the gas-phase protolysis SiH3N(CH3)2 + CH3C(O)OH → SiH3OC(CH3)(O) + HN(CH3)2 | transition-state theory with Eckart tunneling on ωB97M-V//ωB97X-D3(BJ) (remark: this method missed its lab check on rates; overstated, as the saddle lies below the reactants) | log10 of the rate constant in cm³ molecule⁻¹ s⁻¹ (100 °C, high-pressure limit) -12.4 | log10 of the rate constant in cm³ molecule⁻¹ s⁻¹ (200 °C, high-pressure limit) -13.0 | log10 of the rate constant in cm³ molecule⁻¹ s⁻¹ (300 °C, high-pressure limit) -13.4 | log10 of the rate constant in cm³ molecule⁻¹ s⁻¹ (400 °C, high-pressure limit) -13.6
ligand-exchange pathway from SiHCl3 + SiF4 to SiCl3F + SiHF3 in the gas phase | transition-state theory with Eckart tunneling on PW6B95-D3(BJ)//ωB97X-D3(BJ) (remark: not checked against measurements) | log10 of the rate constant in cm³ molecule⁻¹ s⁻¹ (100 °C, high-pressure limit) -39.8 | log10 of the rate constant in cm³ molecule⁻¹ s⁻¹ (200 °C, high-pressure limit) -34.4 | log10 of the rate constant in cm³ molecule⁻¹ s⁻¹ (300 °C, high-pressure limit) -30.8 | log10 of the rate constant in cm³ molecule⁻¹ s⁻¹ (400 °C, high-pressure limit) -28.3
ligand-exchange pathway from ZrF4 + SiH2I2 to ZrF3I + SiH2FI in the gas phase | transition-state theory with Eckart tunneling on PBE0-D3(BJ)//ωB97X-D3(BJ) (remark: not checked against measurements) | log10 of the rate constant in cm³ molecule⁻¹ s⁻¹ (100 °C, high-pressure limit) -20.1 | log10 of the rate constant in cm³ molecule⁻¹ s⁻¹ (200 °C, high-pressure limit) -18.9 | log10 of the rate constant in cm³ molecule⁻¹ s⁻¹ (300 °C, high-pressure limit) -18.1 | log10 of the rate constant in cm³ molecule⁻¹ s⁻¹ (400 °C, high-pressure limit) -17.6
the gas-phase protolysis Sc(acac)3 + HCl → Sc(acac)2Cl + Hacac, Hacac: acetylacetone (enol), acac: acetylacetonate | transition-state theory with Eckart tunneling on PBE0-D3(BJ)//ωB97X-D3(BJ) (remark: the same calculation in ωB97M-V missed its lab check on rates) | log10 of the rate constant in cm³ molecule⁻¹ s⁻¹ (100 °C, high-pressure limit) -14.6 | log10 of the rate constant in cm³ molecule⁻¹ s⁻¹ (200 °C, high-pressure limit) -14.6 | log10 of the rate constant in cm³ molecule⁻¹ s⁻¹ (300 °C, high-pressure limit) -14.5 | log10 of the rate constant in cm³ molecule⁻¹ s⁻¹ (400 °C, high-pressure limit) -14.4
ligand-exchange pathway from MoI4 + SiH2Cl2 to MoHI3 + SiHCl2I in the gas phase | transition-state theory with Eckart tunneling on r2SCAN-D4//ωB97X-D3(BJ) (ωB97X-V for some structures) (remark: not checked against measurements) | log10 of the rate constant in cm³ molecule⁻¹ s⁻¹ (100 °C, high-pressure limit) -27.5 | log10 of the rate constant in cm³ molecule⁻¹ s⁻¹ (200 °C, high-pressure limit) -24.8 | log10 of the rate constant in cm³ molecule⁻¹ s⁻¹ (300 °C, high-pressure limit) -23.1 | log10 of the rate constant in cm³ molecule⁻¹ s⁻¹ (400 °C, high-pressure limit) -21.8
gas-phase abstraction Mo((CH3)3CN)2Cl2 + OH → Mo(CH3C(CH2)(CH3)N)((CH3)3CN)Cl2 + H2O | transition-state theory with Eckart tunneling on r2SCAN-D4//ωB97X-D3(BJ) (remark: not checked against measurements) | log10 of the rate constant in cm³ molecule⁻¹ s⁻¹ (100 °C, high-pressure limit) -9.5 | log10 of the rate constant in cm³ molecule⁻¹ s⁻¹ (200 °C, high-pressure limit) -10.0 | log10 of the rate constant in cm³ molecule⁻¹ s⁻¹ (300 °C, high-pressure limit) -10.4 | log10 of the rate constant in cm³ molecule⁻¹ s⁻¹ (400 °C, high-pressure limit) -10.8
the gas-phase protolysis Ti(N(CH3)2)4 + H2O2 → Ti(N(CH3)2)3(OOH) + HN(CH3)2 | transition-state theory with Eckart tunneling on PW6B95-D3(BJ)//ωB97X-D3(BJ) (remark: the same calculation in ωB97M-V missed its lab check on rates; part of the path wasn't followed, so the barrier may be higher; overstated, as the saddle lies below the reactants) | log10 of the rate constant in cm³ molecule⁻¹ s⁻¹ (100 °C, high-pressure limit) -13.4 | log10 of the rate constant in cm³ molecule⁻¹ s⁻¹ (200 °C, high-pressure limit) -13.8 | log10 of the rate constant in cm³ molecule⁻¹ s⁻¹ (300 °C, high-pressure limit) -13.9 | log10 of the rate constant in cm³ molecule⁻¹ s⁻¹ (400 °C, high-pressure limit) -14.0
gas-phase reaction between Ta(CH3O)5 and atomic H yielding Ta(CH3O)4(HCHO) and H2 by abstraction | transition-state theory with Eckart tunneling on PBE0-D3(BJ)//ωB97X-D3(BJ) (remark: not checked against measurements) | log10 of the rate constant in cm³ molecule⁻¹ s⁻¹ (100 °C, high-pressure limit) -12.2 | log10 of the rate constant in cm³ molecule⁻¹ s⁻¹ (200 °C, high-pressure limit) -12.0 | log10 of the rate constant in cm³ molecule⁻¹ s⁻¹ (300 °C, high-pressure limit) -11.8 | log10 of the rate constant in cm³ molecule⁻¹ s⁻¹ (400 °C, high-pressure limit) -11.6
gas-phase proton-transfer reaction Si(OCH3)3(OH) + H2O → Si(OCH3)2(OH)2 + CH3OH | transition-state theory with Eckart tunneling on ωB97M-V//ωB97X-D3(BJ) (remark: this method missed its lab check on rates) | log10 of the rate constant in cm³ molecule⁻¹ s⁻¹ (100 °C, high-pressure limit) -26.7 | log10 of the rate constant in cm³ molecule⁻¹ s⁻¹ (200 °C, high-pressure limit) -24.2 | log10 of the rate constant in cm³ molecule⁻¹ s⁻¹ (300 °C, high-pressure limit) -22.5 | log10 of the rate constant in cm³ molecule⁻¹ s⁻¹ (400 °C, high-pressure limit) -21.3
the gas-phase ligand exchange ReCl5 + Zn(C2H5)2 → Re(C2H5)Cl4 + Zn(C2H5)Cl | transition-state theory with Eckart tunneling on PW6B95-D3(BJ)//ωB97X-D3(BJ) (ωB97X-V for some structures) (remark: not checked against measurements; overstated, as the saddle lies below the reactants; strong spin-orbit coupling is left out) | log10 of the rate constant in cm³ molecule⁻¹ s⁻¹ (100 °C, high-pressure limit) -12.5 | log10 of the rate constant in cm³ molecule⁻¹ s⁻¹ (200 °C, high-pressure limit) -13.2 | log10 of the rate constant in cm³ molecule⁻¹ s⁻¹ (300 °C, high-pressure limit) -13.6 | log10 of the rate constant in cm³ molecule⁻¹ s⁻¹ (400 °C, high-pressure limit) -13.8
gas-phase proton-transfer reaction Al(CH3)3 + CH3CH2OH → Al(CH3CH2O)(CH3)2 + CH4 | transition-state theory with Eckart tunneling on ωB97M-V//ωB97X-D3(BJ) (remark: this method missed its lab check on rates; overstated, as the saddle lies below the reactants) | log10 of the rate constant in cm³ molecule⁻¹ s⁻¹ (100 °C, high-pressure limit) -12.1 | log10 of the rate constant in cm³ molecule⁻¹ s⁻¹ (200 °C, high-pressure limit) -12.6 | log10 of the rate constant in cm³ molecule⁻¹ s⁻¹ (300 °C, high-pressure limit) -12.9 | log10 of the rate constant in cm³ molecule⁻¹ s⁻¹ (400 °C, high-pressure limit) -13.1
gas-phase proton-transfer reaction SiH2F2 + H2 → SiH3F + HF | transition-state theory with Eckart tunneling on ωB97M-V//ωB97X-D3(BJ) (remark: this method missed its lab check on rates) | log10 of the rate constant in cm³ molecule⁻¹ s⁻¹ (100 °C, high-pressure limit) -45.7 | log10 of the rate constant in cm³ molecule⁻¹ s⁻¹ (200 °C, high-pressure limit) -38.6 | log10 of the rate constant in cm³ molecule⁻¹ s⁻¹ (300 °C, high-pressure limit) -33.9 | log10 of the rate constant in cm³ molecule⁻¹ s⁻¹ (400 °C, high-pressure limit) -30.6
gas-phase proton-transfer reaction GeCl4 + HBr → GeBrCl3 + HCl | transition-state theory with Eckart tunneling on ωB97M-V//ωB97X-D3(BJ) (remark: this method missed its lab check on rates) | log10 of the rate constant in cm³ molecule⁻¹ s⁻¹ (100 °C, high-pressure limit) -32.4 | log10 of the rate constant in cm³ molecule⁻¹ s⁻¹ (200 °C, high-pressure limit) -28.3 | log10 of the rate constant in cm³ molecule⁻¹ s⁻¹ (300 °C, high-pressure limit) -25.5 | log10 of the rate constant in cm³ molecule⁻¹ s⁻¹ (400 °C, high-pressure limit) -23.5
gas-phase proton-transfer reaction Hf(OH)3I + H2O → Hf(OH)4 + HI | transition-state theory with Eckart tunneling on PW6B95-D3(BJ)//ωB97X-D3(BJ) (remark: the same calculation in ωB97M-V missed its lab check on rates) | log10 of the rate constant in cm³ molecule⁻¹ s⁻¹ (100 °C, high-pressure limit) -16.8 | log10 of the rate constant in cm³ molecule⁻¹ s⁻¹ (200 °C, high-pressure limit) -16.1 | log10 of the rate constant in cm³ molecule⁻¹ s⁻¹ (300 °C, high-pressure limit) -15.5 | log10 of the rate constant in cm³ molecule⁻¹ s⁻¹ (400 °C, high-pressure limit) -15.1
ligand-exchange pathway from GeCl4 + GeH4 to GeHCl3 + GeH3Cl in the gas phase | transition-state theory with Eckart tunneling on ωB97M-V//ωB97X-D3(BJ) (remark: not checked against measurements) | log10 of the rate constant in cm³ molecule⁻¹ s⁻¹ (100 °C, high-pressure limit) -38.9 | log10 of the rate constant in cm³ molecule⁻¹ s⁻¹ (200 °C, high-pressure limit) -33.4 | log10 of the rate constant in cm³ molecule⁻¹ s⁻¹ (300 °C, high-pressure limit) -29.8 | log10 of the rate constant in cm³ molecule⁻¹ s⁻¹ (400 °C, high-pressure limit) -27.2
gas-phase abstraction ScCp2Cl + SiH3 → ScCp2 + SiH3Cl | transition-state theory with Eckart tunneling on r2SCAN-D4//ωB97X-D3(BJ) (remark: not checked against measurements; overstated, as the saddle lies below the reactants) | log10 of the rate constant in cm³ molecule⁻¹ s⁻¹ (100 °C, high-pressure limit) -15.6 | log10 of the rate constant in cm³ molecule⁻¹ s⁻¹ (200 °C, high-pressure limit) -14.3 | log10 of the rate constant in cm³ molecule⁻¹ s⁻¹ (300 °C, high-pressure limit) -13.5 | log10 of the rate constant in cm³ molecule⁻¹ s⁻¹ (400 °C, high-pressure limit) -13.2
ligand-exchange pathway from Sn(CH3)3Cl + Al(CH3)3 to Sn(CH3)4 + Al(CH3)2Cl in the gas phase | transition-state theory with Eckart tunneling on ωB97M-V//ωB97X-D3(BJ) (remark: not checked against measurements) | log10 of the rate constant in cm³ molecule⁻¹ s⁻¹ (100 °C, high-pressure limit) -17.9 | log10 of the rate constant in cm³ molecule⁻¹ s⁻¹ (200 °C, high-pressure limit) -17.3 | log10 of the rate constant in cm³ molecule⁻¹ s⁻¹ (300 °C, high-pressure limit) -16.9 | log10 of the rate constant in cm³ molecule⁻¹ s⁻¹ (400 °C, high-pressure limit) -16.5
gas-phase reaction between Al(C2H5)3 and atomic Br yielding Al(C2H4)(C2H5)2 and HBr by abstraction | transition-state theory with Eckart tunneling on ωB97M-V//ωB97X-D3(BJ) (remark: overstated, as the saddle lies below the reactants; the pair may be trapped as a complex) | log10 of the rate constant in cm³ molecule⁻¹ s⁻¹ (100 °C, high-pressure limit) -13.2 | log10 of the rate constant in cm³ molecule⁻¹ s⁻¹ (200 °C, high-pressure limit) -13.1 | log10 of the rate constant in cm³ molecule⁻¹ s⁻¹ (300 °C, high-pressure limit) -12.9 | log10 of the rate constant in cm³ molecule⁻¹ s⁻¹ (400 °C, high-pressure limit) -12.8
gas-phase reaction MoOCl4 + SiCl(OSiH3)3 → Mo(OSi(OSiH3)3)Cl5, second reactant: a molecular model of a chloride; surface modeled: silica | transition-state theory with Eckart tunneling on PBE0-D3(BJ)//ωB97X-D3(BJ) (remark: not checked against measurements) | log10 of the rate constant in cm³ molecule⁻¹ s⁻¹ (100 °C, high-pressure limit) -32.4 | log10 of the rate constant in cm³ molecule⁻¹ s⁻¹ (200 °C, high-pressure limit) -29.1 | log10 of the rate constant in cm³ molecule⁻¹ s⁻¹ (300 °C, high-pressure limit) -26.9 | log10 of the rate constant in cm³ molecule⁻¹ s⁻¹ (400 °C, high-pressure limit) -25.4
the gas-phase protolysis Hf(CH3O)3(NH2) + NH3 → Hf(CH3O)2(NH2)2 + CH3OH | transition-state theory with Eckart tunneling on PW6B95-D3(BJ)//ωB97X-D3(BJ) (remark: the same calculation in ωB97M-V missed its lab check on rates) | log10 of the rate constant in cm³ molecule⁻¹ s⁻¹ (100 °C, high-pressure limit) -19.8 | log10 of the rate constant in cm³ molecule⁻¹ s⁻¹ (200 °C, high-pressure limit) -18.5 | log10 of the rate constant in cm³ molecule⁻¹ s⁻¹ (300 °C, high-pressure limit) -17.6 | log10 of the rate constant in cm³ molecule⁻¹ s⁻¹ (400 °C, high-pressure limit) -17.0
gas-phase oxygen transfer Rh(C2H4)2(acac) + N2O → RhO(C2H4)2(acac) + N2, acac: acetylacetonate | transition-state theory with Eckart tunneling on r2SCAN-D4//ωB97X-D3(BJ) (remark: the same calculation in ωB97M-V missed its lab check on rates; needs a change of spin, so may be far slower; a far lower saddle may exist) | log10 of the rate constant in cm³ molecule⁻¹ s⁻¹ (100 °C, triplet path, high-pressure limit) -34.8 | log10 of the rate constant in cm³ molecule⁻¹ s⁻¹ (200 °C, triplet path, high-pressure limit) -30.0 | log10 of the rate constant in cm³ molecule⁻¹ s⁻¹ (300 °C, triplet path, high-pressure limit) -26.9 | log10 of the rate constant in cm³ molecule⁻¹ s⁻¹ (400 °C, triplet path, high-pressure limit) -24.7
gas-phase proton-transfer reaction Sn(CH3)(NH2)3 + NH3 → Sn(NH2)4 + CH4 | transition-state theory with Eckart tunneling on PBE0-D3(BJ)//ωB97X-D3(BJ) (remark: the same calculation in ωB97M-V missed its lab check on rates) | log10 of the rate constant in cm³ molecule⁻¹ s⁻¹ (100 °C, high-pressure limit) -33.8 | log10 of the rate constant in cm³ molecule⁻¹ s⁻¹ (200 °C, high-pressure limit) -29.9 | log10 of the rate constant in cm³ molecule⁻¹ s⁻¹ (300 °C, high-pressure limit) -27.1 | log10 of the rate constant in cm³ molecule⁻¹ s⁻¹ (400 °C, high-pressure limit) -25.1
gas-phase proton-transfer reaction BHBr2 + H2 → BH2Br + HBr | transition-state theory with Eckart tunneling on CCSD(T)//ωB97X-D3(BJ) (remark: the same calculation in ωB97M-V missed its lab check on rates; its basis overbinds saddles with such heavy atoms, so the barrier is probably too low) | log10 of the rate constant in cm³ molecule⁻¹ s⁻¹ (100 °C, high-pressure limit) -29.5 | log10 of the rate constant in cm³ molecule⁻¹ s⁻¹ (200 °C, high-pressure limit) -25.7 | log10 of the rate constant in cm³ molecule⁻¹ s⁻¹ (300 °C, high-pressure limit) -23.2 | log10 of the rate constant in cm³ molecule⁻¹ s⁻¹ (400 °C, high-pressure limit) -21.5
gas-phase ligand exchange between Si(CH3)4 and SiH3N(CH3)2 to give Si(CH3)3(N(CH3)2) and SiH3CH3 | transition-state theory with Eckart tunneling on ωB97M-V//ωB97X-D3(BJ) (remark: not checked against measurements) | log10 of the rate constant in cm³ molecule⁻¹ s⁻¹ (100 °C, high-pressure limit) -45.9 | log10 of the rate constant in cm³ molecule⁻¹ s⁻¹ (200 °C, high-pressure limit) -39.7 | log10 of the rate constant in cm³ molecule⁻¹ s⁻¹ (300 °C, high-pressure limit) -35.6 | log10 of the rate constant in cm³ molecule⁻¹ s⁻¹ (400 °C, high-pressure limit) -32.7
the gas-phase reaction Hf(CH3)2Cp2 + Si(OH)3(Si(OH)3) → Hf(Si(OH)3)(CH3)2Cp + Si(OH)3(cyclo[CHCHCHCHCH]), second reactant: a molecular model of an oxygen vacancy, which is an Si-Si bond; surface modeled: silica | transition-state theory with Eckart tunneling on r2SCAN-D4//ωB97X-D3(BJ) (remark: not checked against measurements; another of the model's groups binds in the highest saddle, which may lie too low; part of the path wasn't followed, so the barrier may be higher; a far lower saddle may exist) | log10 of the rate constant in cm³ molecule⁻¹ s⁻¹ (100 °C, high-pressure limit) -34.5 | log10 of the rate constant in cm³ molecule⁻¹ s⁻¹ (200 °C, high-pressure limit) -30.9 | log10 of the rate constant in cm³ molecule⁻¹ s⁻¹ (300 °C, high-pressure limit) -28.6 | log10 of the rate constant in cm³ molecule⁻¹ s⁻¹ (400 °C, high-pressure limit) -27.0
gas-phase ligand exchange Ni(EtCp)2 + AlCl3 → Ni(EtCp)Cl + Al(EtCp)Cl2 | transition-state theory with Eckart tunneling on r2SCAN-D4//ωB97X-D3(BJ) (remark: not checked against measurements; overstated, as the saddle lies below the reactants) | log10 of the rate constant in cm³ molecule⁻¹ s⁻¹ (100 °C, high-pressure limit) -16.4 | log10 of the rate constant in cm³ molecule⁻¹ s⁻¹ (200 °C, high-pressure limit) -14.7 | log10 of the rate constant in cm³ molecule⁻¹ s⁻¹ (300 °C, high-pressure limit) -13.7 | log10 of the rate constant in cm³ molecule⁻¹ s⁻¹ (400 °C, high-pressure limit) -13.5
gas-phase proton-transfer reaction TiCl2F2 + HF → TiClF3 + HCl | transition-state theory with Eckart tunneling on PW6B95-D3(BJ)//ωB97X-D3(BJ) (remark: the same calculation in ωB97M-V missed its lab check on rates) | log10 of the rate constant in cm³ molecule⁻¹ s⁻¹ (100 °C, high-pressure limit) -17.3 | log10 of the rate constant in cm³ molecule⁻¹ s⁻¹ (200 °C, high-pressure limit) -16.4 | log10 of the rate constant in cm³ molecule⁻¹ s⁻¹ (300 °C, high-pressure limit) -15.8 | log10 of the rate constant in cm³ molecule⁻¹ s⁻¹ (400 °C, high-pressure limit) -15.4
the gas-phase oxidative addition Ru(CH2CHCH2)2 + SiH2Cl2 → Ru(CH2CHCH2)2(SiH2Cl)Cl | transition-state theory with Eckart tunneling on ωB97M-V//ωB97X-D3(BJ) (remark: this method missed its lab check on rates; overstated, as the saddle lies below the reactants; may be far slower at low pressure) | log10 of the rate constant in cm³ molecule⁻¹ s⁻¹ (100 °C, high-pressure limit) -9.9 | log10 of the rate constant in cm³ molecule⁻¹ s⁻¹ (200 °C, high-pressure limit) -11.0 | log10 of the rate constant in cm³ molecule⁻¹ s⁻¹ (300 °C, high-pressure limit) -11.9 | log10 of the rate constant in cm³ molecule⁻¹ s⁻¹ (400 °C, high-pressure limit) -12.4
gas-phase proton-transfer reaction Ga(C2H5)F2 + HF → GaF3 + C2H6 | transition-state theory with Eckart tunneling on PW6B95-D3(BJ)//ωB97X-D3(BJ) (remark: the same calculation in ωB97M-V missed its lab check on rates) | log10 of the rate constant in cm³ molecule⁻¹ s⁻¹ (100 °C, high-pressure limit) -20.4 | log10 of the rate constant in cm³ molecule⁻¹ s⁻¹ (200 °C, high-pressure limit) -18.9 | log10 of the rate constant in cm³ molecule⁻¹ s⁻¹ (300 °C, high-pressure limit) -17.8 | log10 of the rate constant in cm³ molecule⁻¹ s⁻¹ (400 °C, high-pressure limit) -17.1
gas-phase protolysis Pt(MeCp)(CH3)Cl2 + HCl → Pt(MeCp)Cl3 + CH4 | transition-state theory with Eckart tunneling on r2SCAN-D4//ωB97X-D3(BJ) (remark: the same calculation in ωB97M-V missed its lab check on rates) | log10 of the rate constant in cm³ molecule⁻¹ s⁻¹ (100 °C, high-pressure limit) -34.4 | log10 of the rate constant in cm³ molecule⁻¹ s⁻¹ (200 °C, high-pressure limit) -30.0 | log10 of the rate constant in cm³ molecule⁻¹ s⁻¹ (300 °C, high-pressure limit) -27.1 | log10 of the rate constant in cm³ molecule⁻¹ s⁻¹ (400 °C, high-pressure limit) -25.0
the gas-phase abstraction Co(acac)2 + O → Co(CH3C(O)CHC(CH2)O)(acac) + OH, acac: acetylacetonate | transition-state theory with Eckart tunneling on PW6B95-D3(BJ)//ωB97X-D3(BJ) (remark: not checked against measurements; the pair may be trapped as a complex) | log10 of the rate constant in cm³ molecule⁻¹ s⁻¹ (100 °C, sextet path, high-pressure limit) -13.7 | log10 of the rate constant in cm³ molecule⁻¹ s⁻¹ (200 °C, sextet path, high-pressure limit) -13.5 | log10 of the rate constant in cm³ molecule⁻¹ s⁻¹ (300 °C, sextet path, high-pressure limit) -13.2 | log10 of the rate constant in cm³ molecule⁻¹ s⁻¹ (400 °C, sextet path, high-pressure limit) -13.1
gas-phase proton-transfer reaction Rh(CH2CHCH2)3 + CH3CH2OH → Rh(CH2CHCH2)2(CH3CH2O) + CH3CHCH2 | transition-state theory with Eckart tunneling on ωB97M-V//ωB97X-D3(BJ) (remark: this method missed its lab check on rates) | log10 of the rate constant in cm³ molecule⁻¹ s⁻¹ (100 °C, high-pressure limit) -23.2 | log10 of the rate constant in cm³ molecule⁻¹ s⁻¹ (200 °C, high-pressure limit) -21.6 | log10 of the rate constant in cm³ molecule⁻¹ s⁻¹ (300 °C, high-pressure limit) -20.5 | log10 of the rate constant in cm³ molecule⁻¹ s⁻¹ (400 °C, high-pressure limit) -19.8